Simulation summary

Crystal & System & Theory & Remark & Transition level above valence band of 4H-SiC (+1/0) [eV] \\
\hline
near-interfacial C-site Si in the SiO$_{2}$/4H-SiC(11$\bar{2}$0) system & in 4H-SiC, 3.7 Å from interface 2, site coordinated by 4 Si & r2SCAN meta-GGA & one site in one model; a metastable level in HSE06; includes a wider rearrangement of the stack; not converged with the cell's size; the same calculation in HSE06 missed its lab check & 0.70 \\